{"formula": "W2MoGeSi5(010)", "sg": "Fmm2", "case": "13.6 Å film", "xc": "PBE", "E_vac − EF [eV]": 4.33}
{"formula": "hexagonal close-packed Al(11-20)", "case": "8.5 Å film", "xc": "LDA", "surface energy per unit area [J m⁻²]": 1.07, "experimental value": "Al (Fm-3m): mean surface energy 0.98 J/m²"}
{"formula": "Ba2SnPbO6", "sg": "I4/m", "xc": "PBE", "cell volume per atom [A^3/atom]": 15.6}
{"formula": "Rh2CoNiAl4", "sg": "P4/mmm", "xc": "PBEsol", "a [Å]": 5.827, "unit-cell parameter c [Å]": 2.928}
{"formula": "α-cristobalite GeO2", "sg": "P41212", "case": "(001) surface, 12.6 Å film", "xc": "PBEsol", "computed Eg^dir [eV]": 2.126, "experimental value": "bulk GeO2 (rutile, P42/mnm): band gap 4.68 eV"}
{"formula": "In2Mn2O7", "sg": "Fd-3m", "case": "neutral interstitial manganese, 44-atom cell", "xc": "PBE", "net magnetic moment of the simulation cell (spin only) [μB]": 27}
{"formula": "CSi7", "sg": "R3", "case": "antimony atom occupying a silicon lattice site (site 2 of 3), 1 in 28", "xc": "SevenNet-0 (machine-learned potential)", "ΔE_sub [eV]": 1.02}
{"formula": "In3PAsSb(100)", "sg": "Imm2", "case": "11.1 Å film", "xc": "PBE", "average distance from each atom to its closest neighbor [Å]": 2.657, "slab thickness d between the centres of the outermost atoms [Å]": 9.762, "shortest interatomic distance [Å]": 2.554}